First-principles data

Q: What does r²SCAN+rVV10 give for monoclinic CaBi2O4 (C2/m)?
A: The m*_DOS (electrons) is 0.56 mₑ, the CB effective density of states at 300 K is 1.1e+19 cm^-3, the energy separation between the two lowest conduction bands is 2.23 eV, the valence-band hole effective mass is 2.8 mₑ, the valence-band density-of-states effective mass is 5.3 mₑ and the hole effective density of states (Nv) at 300 K is 3.1e+20 cm^-3.

Q: What does r2SCAN give for orthorhombic BaCrN2 (Cmce)?
A: The occupation n_5p per Ba atom is 5.9, the occupied Ba 5p band center relative to the Fermi level is -13.87 eV, the occupation n_3d per Cr atom is 4.4, the occupied Cr 3d band center relative to the Fermi level is -3.66 eV, the occupation n_2p per N atom is 4.2 and the occupied N 2p band center relative to the Fermi level is -4.29 eV.